First-principles data

formula  symmetry  system  functional  volume [Å³ per atom]
InB7N8  Cmm2  at 4 GPa  GFN1-xTB (tight binding)  9.1
TiTaCSi  R3m, no. 160  -  DFT-PBE  13.6